{"formula": "H-terminated Si(001)-(2×1) with a nearby top-layer As atom (one atom, nearest equivalent site not bonded to the reaction site)", "case": "reaction H* + H* → H2(g) (recombinative desorption) at neighbouring atoms of two dimers in one row (Si-H and Si-H), As left uncapped by H, simulation cell 2.36 nm² in area", "xc": "r²SCAN+rVV10", "remark": "this method missed its lab check on barriers", "activation energy [eV]": 2.34, "reverse activation energy from the adsorbed products [eV]": 0.08, "energetic span of the reaction path, desorption included (largest rise from any state to a later one) [eV]": 2.34}
{"formula": "gas-phase reaction GeH2(NH2Me) → GeH2 + MeNH2", "xc": "a collision-limit estimate on ωB97M(2)//PBE0-D3(BJ)", "remark": "not checked against measurements", "log10 k∞ (s⁻¹), upper bound, 200 °C": 5.0, "log10 k∞ (s⁻¹), upper bound, 300 °C": 7.1, "log10 k∞ (s⁻¹), upper bound, 400 °C": 8.6}
{"formula": "N + Mn system (two neutral atoms in free space)", "case": "lowest electronic state found, relative to the separated-atom limit", "xc": "scalar-relativistic CCSD(T)", "remark": "not checked against measurements", "potential energy of interaction with the atoms 0.4 Å apart [eV]": 734.1, "potential energy of interaction with the atoms 0.45 Å apart [eV]": 533.7, "potential energy of interaction with the atoms 0.5 Å apart [eV]": 386.9, "potential energy of interaction with the atoms 0.6 Å apart [eV]": 202.5, "potential energy of interaction with the atoms 0.7 Å apart [eV]": 106.6, "potential energy of interaction with the atoms 0.8 Å apart [eV]": 57.23}
{"formula": "hydroxylated monoclinic ZrO2(-111), with 4.5 bridging OH per nm²", "case": "reaction O-H* + Ru(EtCp)2 → O-Ru(EtCp)* + EtCpH (Ru(EtCp)2 = bis(ethylcyclopentadienyl)ruthenium) at a full inhibitor layer of aniline (bound by aniline + OH* → C6H6N* + H2O; 2.3 per nm²), less one molecule per cell,, 1.33 nm² cell", "xc": "r²SCAN+rVV10", "remark": "not checked against measurements; the separated products may be too high", "ΔE, separated reactants → separated products [eV]": 1.42}
{"formula": "cleavage of hydrogen from surface-bound CH3CH2CH2, with CH3CH2CH and H both staying adsorbed, on RuAl(100) terminated by aluminum", "xc": "harmonic transition-state theory on RPBE//rev-vdW-DF2", "log10 of the forward rate constant in s⁻¹ at 200 °C": -7.1, "log10 of the forward rate constant in s⁻¹ at 300 °C": -3.6, "log10 of the forward rate constant in s⁻¹ at 400 °C": -1.1, "log10 of the reverse rate coefficient in s⁻¹ per surface site at 300 °C, for unit coverages of the reacting species": 3.3}
{"formula": "InP(100)-(2×2), ending in P dimers with one H each", "case": "etch step *In + *PH + HF(g) + HF(g) → *In-F + *PH-H + HF(g) (HF splitting its H-F bond over In and PH, with a second HF as the proton's relay), 1.39 nm² slab cell", "xc": "r²SCAN+rVV10", "remark": "not checked against measurements", "joint adsorption energy of both molecules prior to reaction, with negative values for bound states [eV]": -1.05, "E_rxn, isolated reactants to isolated products [eV]": -0.66, "reaction energy from the separated reactants to the adsorbed products, before desorption [eV]": -1.21, "product desorption energy [eV]": 0.55}
{"formula": "SiH* on Si-terminated TaSi2(10-12)", "xc": "rev-vdW-DF2", "q_Bader(ads) [e]": -0.21, "ΔΦ_ads at an area of 1.53 nm² per adsorbate [eV]": -0.05, "upper end of the adsorbate's harmonic vibrational spectrum [cm^-1]": 2104}
{"formula": "NH3 on the chlorinated (-111) surface of monoclinic HfO2, carrying 2.3 terminal and 6.9 bridging Cl per nm²", "case": "not dissociated, surface concentration 0.76E14 cm-2", "xc": "r²SCAN+rVV10", "adsorption-induced deformation energy of the surface [eV]": 0.70, "deformation energy of the adsorbate [eV]": 0.00, "interaction energy of adsorbate and substrate frozen in their adsorbed geometries [eV]": -1.37, "nonlocal dispersion component of E_ads [eV]": -0.17, "adsorption-induced change in zero-point energy [eV]": 0.15, "highest normal-mode wavenumber of the adsorbate in the harmonic approximation [cm^-1]": 3552}